Computed values

## Ge (111)/Bi4O7 (010) interface
r²SCAN+rVV10 with HSE06 band edges results
band offset VBM(Ge) − VBM(Bi4O7): 1.12 eV
band offset CBM(Ge) − CBM(Bi4O7): -0.30 eV

## FeS2 (100)/InGaP2 (001) [zincblende (100)] interface
r²SCAN+rVV10 with HSE06 band edges results
band offset VBM(FeS2) − VBM(InGaP2): -0.99 eV
band offset CBM(FeS2) − CBM(InGaP2): -0.53 eV

## cubic HfO2 (110)/AlGaAs2 (100) [zincblende (110)] interface
r²SCAN+rVV10 with HSE06 band edges results
band offset VBM(HfO2) − VBM(AlGaAs2): -3.63 eV
band offset CBM(HfO2) − CBM(AlGaAs2): 0.06 eV

## cubic ZrO2 (110)/GaAs (110) interface
r²SCAN+rVV10 with HSE06 band edges results
band offset VBM(ZrO2) − VBM(GaAs): -2.68 eV
band offset CBM(ZrO2) − CBM(GaAs): 1.01 eV